Crystal; System; Method; Remark; Result
SiO₂ (amorphous, dried, strained and exposed Si, free OH: 1.4/nm²); "surface Si atom (bonded to 4 O, and to N of the adsorbate; 1.4 Å below the adsorbate-free surface's top heavy atom) beside intact adsorbed SiMe2(NMe2)2, coverage 0.69 per nm²"; r2SCAN+rVV10; "one small patch, and a learned potential made the glass; the surface is metastable, as it has a lower form"; "shortest Si–O bond length 1.72 Å; longest Si–O bond 1.74 Å; substrate–adsorbate bond distance d(Si–N) 1.95 Å"
interstitial hydrogen in low-density amorphous InGaZnO₄ (5.53 g/cm³); 168-atom sample no. 2, Fermi level at the conduction band minimum, against ½H2; HSE06; "a learned potential made the glass; not checked against measurements; includes a lasting rearrangement of the glass"; formation energy of the charge -1 defect at its most stable site as an OH group with two electrons trapped alongside 0.15 eV
Hf₀.₅Zr₀.₅O₂:Gd,Ti (P21/c monoclinic), Gd on 12.5% and Ti on 6.25% of cation sites, compensating vacancies on 3.12% of O sites; stress-free, one quasi-random Hf13Zr13Gd4Ti2O62 cell; LDA; -; "direction-averaged clamped-strain static permittivity 19.2; lowest principal clamped static permittivity ε^S 15.7; intermediate principal static dielectric constant (strain-clamped) 19.9; highest principal static k value at fixed strain 22.0"
an O vacancy in amorphous In-Ga-Zn oxide (In:Ga:Zn = 1:4:1); 174-atom sample no. 2, Fermi level at the conduction band minimum, against ½O2; HISS; "a learned potential made the glass; not checked against measurements"; "formation energy of the most favorable site in the +2 charge state 4.08 eV; formation energy of the most favorable site in the 0 charge state 3.03 eV"
Si(111):H with one H per top Si; "etch step H2O2(g) → H2O (near the surface, with no covalent bond to it) + O (on its neighbour Si and the site's own Si), with the surface's Si-Si (the named bond) parted (the first reaction of H2O2 near the Si-Si back bond of (*Si)2Si(OH)2; once the site has reacted with 1 H2O), 1.15 nm² cell"; r2SCAN+rVV10; "this method missed its lab check on barriers; another bond may react more easily"; "ΔE‡ relative to the adsorbed state 0.64 eV; energy of the TS referenced to the separated reactants 0.12 eV; reverse activation barrier, Ea,rev 5.67 eV"
OH-covered amorphous Al₂O₃ (7.2 nm⁻²); etch step *Al + *OH + HCl(g) → *Al-Cl + H2O(g) (HCl turning OH into H2O), 1.11 nm² cell; r2SCAN+rVV10; "one patch of a glass that a learned potential made; the surface is metastable, as it has a lower form"; ΔE_ZPE for the reaction, from isolated reactants to isolated products 0.05 eV
bare Mo(110); "reaction Mo(NtBu)2(NMe2)2 → C12H29MoN4* + H* (by C-H scission; Mo(NtBu)2(NMe2)2 = bis(tert-butylimido)bis(dimethylamido)molybdenum), 1.54 nm² cell, gas at 10 Pa"; transition-state theory on r2SCAN+rVV10; "this method missed its lab check on sticking probabilities; a lower path may exist; with estimated vibrations"; "Arrhenius activation energy for reaction from the adsorbed state (250 °C) 0.77 eV; log10 of the prefactor of the reaction from the adsorbed state in s⁻¹ at 250 °C 13.8; log k (base 10, k in s⁻¹) for the surface reaction from the adsorbed state at 250 °C 6.4; log kb (base 10, backward reaction, s⁻¹) at 250 °C -3.5; log10 of the reactive sticking coefficient at 250 °C 0.0"
bare ruthenium(0001); "reaction Ru(tmm)(CO)3 → C7H5O3Ru* + H* (by C-H scission; Ru(tmm)(CO)3 = tricarbonyl(trimethylenemethane)ruthenium) at a full inhibitor layer of pentanenitrile (bound by BuCN → C5H8N* + ½ H2; 2.5 per nm²), 1.57 nm² cell, gas at 10 Pa"; transition-state theory on optB88-vdW//r2SCAN+rVV10; "not checked against measurements; with estimated vibrations"; "Arrhenius activation energy for reaction from the adsorbed state (250 °C) 1.11 eV; log k (base 10, k in s⁻¹) for the surface reaction from the adsorbed state at 250 °C 1.8; log kb (base 10, backward reaction, s⁻¹) at 250 °C 9.3; log10 of the reactive sticking coefficient at 250 °C -8.7"
hydroxylated monoclinic HfO₂(1̄11) surface (2.3 terminal OH/nm², 2.3 bridging OH/nm²); "C atom (in C13H17Hf; bonded to 3 C and Hf; one of 2 alike) of the adsorbed product of the step O-H* + Hf(MeCp)2Me(OMe) → O-Hf(MeCp)2Me* + MeOH, coverage 0.76 per nm²"; HSE06 ΔSCF on r2SCAN+rVV10 geometries; "not checked against measurements; the product may have lower forms"; core-level C 1s binding-energy shift (relative to C bonded to 3 C and Hf in gaseous Hf(MeCp)2Me(OMe)) -0.37 eV
clean (111) surface of rhodium; "C atom (bonded to H and 2 C, and to Rh of the surface; C-C 1.47 to 1.50 Å, C-surface Rh 2.09 Å) of intact adsorbed Ru(EtCp)2, coverage 1.01 per nm²"; RPBE ΔSCF on r2SCAN+rVV10 geometries; "not checked against measurements; partly dissociated, with a bond stretched by over 18%"; C 1s binding energy shift relative to C bonded to H, 2 C and Ru in gas-phase Ru(EtCp)2 (1.43, 1.43 and 2.18 Å from its heavy neighbors), with the adsorbate-free surface's work function added -1.06 eV
[Sn(NH₂OH)(H₂O)₅]2+ (solvent: water); "distorted pentagonal pyramidal, singlet, ligand bound by 1 O on N, protonated at amine N; ligand, in any protonation state: hydroxylamine"; ωB97M-V/SMD//B3LYP-D4 with no outer waters; -; "Wiberg bond order from Sn to the ligand's O on N 0.50; smallest Wiberg bond order among the Sn–OH2 bonds 0.13; max. WBI(Sn–OH2) 0.24"
an O vacancy with 2 Al in place of Zr and Hf beside it near the interface of orthorhombic Hf0.5Zr0.5O2(100) on amorphous SiO2; 0.7 Å into the orthorhombic Hf0.5Zr0.5O2 from interface 1; TASK; "one site in one model; shallow levels aren't counted; includes a wider rearrangement of the stack"; "lowest-energy charge state with the Fermi level at the valence-band maximum of orthorhombic Hf₀.₅Zr₀.₅O₂ 0.00 e; stable charge state with the Fermi level at the CBM of orthorhombic Hf₀.₅Zr₀.₅O₂ -2 e"
interstitial B at the Σ3 (112)[1-10] symmetric tilt grain boundary in L12 Al3Sc; one solute atom per 1.64 nm²; PBEsol; "not checked against measurements; the cut leaves faces that lie above the crystal's plain ones"; Rice-Wang change in cleavage work per impurity atom (negative when embrittling), impurity at its minimum-energy site on either cleaved surface -0.33 eV
gaseous Co(NH2)(chd)⁺; quartet, cation of: amido(1,3-cyclohexadiene)cobalt; r2SCAN-D4//ωB97X-D3(BJ); "the doublet is spin-contaminated, so the true gap may differ much; a ground state's spin is unsure"; electronic energy difference E(doublet) − E(quartet) -0.29 eV
reactant complex of the gas-phase protolysis MoO2Cl2 + CH3CH(CH3)OH → MoO2(CH3CH(CH3)O)Cl + HCl; singlet; PW6B95-D3(BJ)//ωB97X-D3(BJ); not checked against measurements; ΔH(298 K) relative to separated reactants -46.0 kJ/mol